DFT results

Task: estimate the r²SCAN result for the (10-11) surface of BiAlTeO6 (space group P312) (remark: may be polar).
Answer: specific surface energy 1.17 J m⁻²